| Formula | Symmetry | System | Functional | Remark | Ionization potential (IP) [eV] |
|---|---|---|---|---|---|
| SbBr3 | C2/m | sheet, 2 layers | RPBE+D3 | - | 6.25 |
| Pb2Si3C5(100) | C2 | 11.2 Å slab | GGA-PBE | - | 3.99 |
| LaH3 | Fm-3m | (110) surface, 5.8 Å film | GGA-PBE | - | 2.51 |
| Ti2N2FBr | - | neutral Ti-site vacancy (VTi) (4-fold site) in a sheet, cell size N_atoms = 24 | GGA-PBEsol | doubtful | 7.49 |
| SnSe2 | Fd-3m | (001) surface, 8.3 Å film | PBEsol+D3(BJ) | - | 5.48 |
| CuPt-ordered GaP0.5As0.5(11-20) | - | 4.0 Å slab | WC+SOC | - | 5.46 |
| WS2 | - | two-dimensional structure | optB88-vdW | - | 5.89 |
| MnBi2Te4 | R-3m | two-dimensional structure, number of layers: 1 | DFT-LDA | - | 4.85 |